{"formula": "AlGaSrTe4", "sg": "P4/nbm", "xc": "PET-OMat-S (machine-learned potential)", "G_Hill [GPa]": 12.98, "E_VRH [GPa]": 32.47, "C11 [GPa]": 32.55, "C12 [GPa]": 16.88, "C13 [GPa]": 11.01, "C33 [GPa]": 54.77}
{"formula": "Ta2TiW4", "sg": "R-3m", "xc": "EAM (force field)", "G_Hill [GPa]": 102.7, "E_VRH [GPa]": 267.2, "C11 [GPa]": 380.1, "C12 [GPa]": 160.6, "C13 [GPa]": 140.0, "C33 [GPa]": 370.4}
{"formula": "InN", "sg": "F-43m", "xc": "r2SCAN", "G_Hill [GPa]": 55.28, "E_VRH [GPa]": 146.5, "C11 [GPa]": 178.6, "C12 [GPa]": 120.0, "C44 [GPa]": 84.40, "largest normal-mode wavenumber at the simulation cell's Brillouin-zone center [1/cm]": 573.0}
{"formula": "Cd2HgSTe2", "sg": "C2", "xc": "PBEsol", "G_Hill [GPa]": 18.15, "E_VRH [GPa]": 47.58, "ν_H": 0.310, "longitudinal acoustic velocity (polycrystalline average) [km s⁻¹]": 3.011, "polycrystalline shear wave velocity [km s⁻¹]": 1.579}
{"formula": "Al7As3P3Sb", "sg": "R3m", "xc": "PBEsol", "G_Hill [GPa]": 39.79, "E_VRH [GPa]": 101.2, "C11 [GPa]": 134.6, "C12 [GPa]": 47.09, "C13 [GPa]": 39.41, "C33 [GPa]": 145.4}
{"formula": "Ni3Pb", "sg": "P6_3/mmc", "xc": "EAM (force field)", "remark": "doubtful: it relaxed to a cell whose proportions differ from the given one's by over 8%", "G_Hill [GPa]": 13.95, "E_VRH [GPa]": 39.88, "C11 [GPa]": 94.20, "C12 [GPa]": 89.23, "C13 [GPa]": 85.32, "C33 [GPa]": 175.1}
{"formula": "O8ScTaTi2", "sg": "I-4m2", "xc": "PET-OMat-S+D3(BJ) (machine-learned potential)", "G_Hill [GPa]": 25.57, "E_VRH [GPa]": 73.56, "C11 [GPa]": 293.0, "C12 [GPa]": 155.6, "C13 [GPa]": 134.8, "C33 [GPa]": 356.1}
{"formula": "Ca8AgPd3", "sg": "P422", "xc": "PET-MAD-S 1.6 (machine-learned potential)", "G_Hill [GPa]": 15.15, "E_VRH [GPa]": 39.75, "C11 [GPa]": 65.35, "C12 [GPa]": 25.27, "C13 [GPa]": 24.13, "C33 [GPa]": 44.47}
{"formula": "RuTa2Zr", "sg": "P4mm", "xc": "PET-OMAD-S (machine-learned potential)", "G_Hill [GPa]": 62.31, "E_VRH [GPa]": 167.0, "C11 [GPa]": 263.3, "C12 [GPa]": 155.4, "C13 [GPa]": 125.0, "C33 [GPa]": 238.3}
{"formula": "AgAl2AsSe2", "sg": "I-4m2", "xc": "BEEF-vdW", "G_Hill [GPa]": 20.66, "E_VRH [GPa]": 54.86, "C11 [GPa]": 95.34, "C12 [GPa]": 22.15, "C13 [GPa]": 41.46}
{"formula": "As2GeO8Sr", "sg": "C2/m", "xc": "CHGNet 0.3.0 (machine-learned potential)", "G_Hill [GPa]": 30.94, "E_VRH [GPa]": 78.43, "ν_H": 0.267, "longitudinal acoustic velocity (polycrystalline average) [km s⁻¹]": 4.718, "polycrystalline shear wave velocity [km s⁻¹]": 2.659, "Debye temperature from elastic wave velocities [K]": 366.7}
{"formula": "NiRh3", "sg": "P-6m2", "xc": "PET-OMat-S (machine-learned potential)", "remark": "not the ground state", "G_Hill [GPa]": 86.07, "E_VRH [GPa]": 228.8, "C11 [GPa]": 374.7, "C12 [GPa]": 154.2, "C13 [GPa]": 146.4, "C33 [GPa]": 363.5}
{"formula": "ScAlWO6", "sg": "P-31c", "xc": "MACE-MPA-0+D3(BJ) (machine-learned potential)", "G_Hill [GPa]": 98.57, "E_VRH [GPa]": 254.1, "C11 [GPa]": 360.4, "C12 [GPa]": 159.0, "C13 [GPa]": 122.7, "C33 [GPa]": 293.2}
{"formula": "Co2Pd3Pt3", "sg": "Fmmm", "xc": "PET-OMat-S (machine-learned potential)", "G_Hill [GPa]": 73.17, "E_VRH [GPa]": 193.6, "largest normal-mode wavenumber at the simulation cell's Brillouin-zone center [1/cm]": 235.5, "ν_H": 0.323, "longitudinal acoustic velocity (polycrystalline average) [km s⁻¹]": 4.372, "polycrystalline shear wave velocity [km s⁻¹]": 2.234}
{"formula": "CLa2Se", "sg": "P6_3/mmc", "xc": "PET-OMAD-S (machine-learned potential)", "G_Hill [GPa]": 29.25, "E_VRH [GPa]": 78.30, "C11 [GPa]": 115.8, "C12 [GPa]": 71.12, "C13 [GPa]": 63.51, "C33 [GPa]": 103.1}
{"formula": "GeSi4Sn", "sg": "I-4m2", "xc": "PBEsol", "G_Hill [GPa]": 50.27, "E_VRH [GPa]": 124.0, "C11 [GPa]": 152.5, "C12 [GPa]": 27.52, "C13 [GPa]": 52.20}
{"formula": "ScTiAg2", "sg": "Pmma", "xc": "SevenNet-l3i5 (machine-learned potential)", "remark": "doubtful: it relaxed to a cell whose proportions differ from the given one's by over 8%", "G_Hill [GPa]": 25.02, "E_VRH [GPa]": 69.35, "ν_H": 0.386, "longitudinal acoustic velocity (polycrystalline average) [km s⁻¹]": 4.467, "polycrystalline shear wave velocity [km s⁻¹]": 1.925, "Debye temperature from elastic wave velocities [K]": 242.8}
{"formula": "AgCu", "sg": "Pmmn", "xc": "EAM (force field)", "G_Hill [GPa]": 28.28, "E_VRH [GPa]": 78.19, "ν_H": 0.382, "longitudinal acoustic velocity (polycrystalline average) [km s⁻¹]": 3.946, "polycrystalline shear wave velocity [km s⁻¹]": 1.722, "Debye temperature from elastic wave velocities [K]": 235.2}
{"formula": "Cd4HgTe6Zn", "sg": "P3m1", "xc": "MACE-MPA-0 (machine-learned potential)", "G_Hill [GPa]": 12.68, "E_VRH [GPa]": 33.91, "C11 [GPa]": 52.87, "C12 [GPa]": 29.83, "C13 [GPa]": 20.85, "C33 [GPa]": 64.18}
{"formula": "Mg4TeS3", "sg": "P-43m", "xc": "PBEsol", "G_Hill [GPa]": 15.81, "E_VRH [GPa]": 43.01, "largest normal-mode wavenumber at the simulation cell's Brillouin-zone center [1/cm]": 337.0, "mixing enthalpy with respect to F-43m MgTe and F-43m MgS [meV per atom]": 42.23, "ν_H": 0.360, "longitudinal acoustic velocity (polycrystalline average) [km s⁻¹]": 5.204}
{"formula": "AlMoNi2", "sg": "P4/mmm", "xc": "PET-OMat-S (machine-learned potential)", "G_Hill [GPa]": 76.99, "E_VRH [GPa]": 203.3, "C11 [GPa]": 285.4, "C12 [GPa]": 113.8, "C13 [GPa]": 169.9, "C33 [GPa]": 218.3}
{"formula": "Al2PdSrZn", "sg": "I4mm", "xc": "PET-OMat-S (machine-learned potential)", "G_Hill [GPa]": 24.78, "E_VRH [GPa]": 65.14, "C11 [GPa]": 81.40, "C12 [GPa]": 40.17, "C13 [GPa]": 49.69, "C33 [GPa]": 87.59}
{"formula": "AuCaNi", "sg": "Imma", "xc": "PET-OMat-S (machine-learned potential)", "G_Hill [GPa]": 36.20, "E_VRH [GPa]": 95.46, "ν_H": 0.319, "longitudinal acoustic velocity (polycrystalline average) [km s⁻¹]": 3.906, "polycrystalline shear wave velocity [km s⁻¹]": 2.016, "Debye temperature from elastic wave velocities [K]": 254.6}
{"formula": "Ir3Ti", "sg": "P6_3/mmc", "xc": "MACE-MPA-0 (machine-learned potential)", "G_Hill [GPa]": 137.7, "E_VRH [GPa]": 359.5, "C11 [GPa]": 550.5, "C12 [GPa]": 223.6, "C13 [GPa]": 185.1, "C33 [GPa]": 493.4}